formula & space group & case & functional & remark & calculated energy gap [eV] & expt. \\
\hline
TiRh3 & Pm-3m & +3% uniaxial strain along [001], other dimensions held & rMS-RPBEl & - & 0.00 & unstrained TiRh3 (Pm-3m): band gap = 0 eV (a metal, no gap) \\
In2GaAlP4 & P3m1 & at 4 GPa & GAM & - & 1.38 & Al0.25Ga0.25In0.5P (alloy, F-43m) at ambient pressure: band gap = 2.25 eV (disordered alloy, at direct-indirect crossover composition) \\
Al2CuAg3 & Pm, No. 6 & - & HSE & - & 0.00 & - \\
RuPbTeO6 & P312, No. 149 & (0001)-plane biaxial strain: +1% & DFT-LDA & - & 0.00 & - \\
Nb3TiC2P2 & P3m1, No. 156 & - & HSE03+SOC & - & 0.00 & - \\
CsRbCdZrO4 & I-4 & - & r²SCAN & - & 3.40 & - \\
chalcopyrite AgAlS2 & I-42d & -2% uniaxial strain along [001] & optB88-vdW & - & 1.95 & unstrained AgAlS2 (chalcopyrite, I-42d): band gap = 3.13 eV \\
CoFeLaP2 & I-4m2, No. 119 & - & HSE & - & 0.00 & - \\
Pt2NiZn & Cmmm & - & HSE12s & doubtful: the cell isn't fully relaxed & 0.00 & - \\
Zn4PbS4Te & R3m, No. 160 & same cell size and shape as CdZn4S4Te & optB88-vdW & - & 0.21 & - \\
InGeSbI6 & P312 & - & HSE & - & 1.48 & - \\
Sc3NiAl5 & P-62m & on the lattice of La3NiAl5 & GGA-PBEsol & - & 0.00 & - \\
SrPb2Br5Cl & Cm & - & HSE & - & 4.34 & - \\
SnHf2S2Se4 & P3m1, No. 156 & (0001) biaxial strain, ε∥ = +3%, ε⊥ = 0 & r2SCAN+D3(BJ) & - & 0.91 & - \\
Sn2RbCsO3 & R-3m, No. 166 & (10-10)-plane biaxial strain: -1.6% & HISS & - & 1.91 & - \\
SnMgBaSe4 & P4/nbm, No. 125 & - & RS-DDH & - & 3.12 & - \\